DFT results

Task: estimate the r²SCAN and r²SCAN+rVV10 result for rhombohedral ordered Hg0.2Cd0.8Se (space group R3m).
Answer: static dielectric constant ε0 12.4

Q: What does r²SCAN give for SrZnOSe (space group P63mc) (remark: signs depend on the cell's orientation)?
A: The piezoelectric stress coefficient e15 is 0.40 C m⁻², the piezoelectric stress coefficient e31 is 0.38 C m⁻² and the piezoelectric stress coefficient e33 is -0.21 C m⁻².

Task: estimate the r²SCAN+rVV10 and r²SCAN result for tetragonal Cu2GaAlTe4 (space group I-42m).
Answer: wavenumber of the most intense infrared band 292 1/cm, intensity of the strongest infrared line 549 km/mol, total integrated IR intensity 1206 km/mol and largest ωLO among the polar modes 333 1/cm

Q: What does r²SCAN give for KZnBe3F9 (space group P-6c2) (at 300 K)?
A: The lattice thermal conductivity along the a axis is 1.2 W/m·K, the b-direction phonon thermal conductivity kph is 1.2 W/m·K and the lattice thermal conductivity along [001] is 1.6 W/m·K.